First-principles data

According to HSE06-D3(BJ), the band of the N-H stretch of weakly hydrogen-bonded NH bonded to two Si (one mode per cell) at the reacting site before the step N-H* + SiMe3Cl → N-SiMe2Cl* + CH4 on β-Si3N4(0001) with 6.0 NH2 and 6.0 NH per nm² (1.5 nm² cell) (remark: not checked against measurements) has an infrared band strength per cell for out-of-plane polarisation of 12 km/mol. According to GGA-PBEsol, the band of the Ge-Si stretch of SiH2 bonded to Ge and Si (mixed with the motion of the slab's own bonds; one mode per cell) at the reacting site after the step Si2H6(g) → Si2H5* + H* (at the two atoms of one dimer (bare Si and bare Ge)) on adsorbate-free Si(001)-(2x1) (slab model with a cell area of 2.4 nm²) (remark: not checked against measurements; the product may have lower forms; rough, from few k-points) has an integrated IR absorption intensity per cell, summed over both in-plane polarisations of 4.9 km/mol. At the GGA-PBEsol level, the band of the torsion of CH3 bonded to N (3 modes per cell) at the reacting site after the step O-H* + HfCp(NMe2)3 → O-Hf(C5H5)(NMe2)2* + HNMe2 on α-cristobalite SiO2(101) with 4.9 single silanols per nm² (1.6 nm² cell) (remark: not checked against measurements; the product may have lower forms; less sure, as it couples to atoms that were held) shows an infrared band strength per cell for out-of-plane polarisation of 19 km/mol. According to rev-vdW-DF2, the band of the skeletal bend at C bonded to two C and N (mixed with the bend of CH bonded to two C; the highest in wavenumber of 4 such; one mode per cell) at the reacting site after the step OH* + aniline → NHPh* + H2O on (-111) facet of monoclinic HfO<sub>2</sub> hydroxylated to 2.3 terminal and 2.3 bridging OH sites per nm² (slab model with a cell area of 1.3 nm²) (remark: not checked against measurements; the product may have lower forms) has an infrared band strength per cell for out-of-plane polarisation of 24 km/mol.